formula & symmetry & case & functional & result \\
\hline
TlAsF$_6$ (thallium hexafluoroarsenate) & R-3 & (11-20)-plane biaxial strain: -1.5% & BEEF-vdW & strain-induced change in total energy 1.372 meV per atom; mean biaxial stress (tension positive) -0.465 GPa \\
wurtzite indium nitride & - & shear strain of +3.6% between the [1-100] and [11-20] directions & vdW-DF2 & strain-induced change in total energy 3.574 meV per atom; shear stress 1.834 GPa \\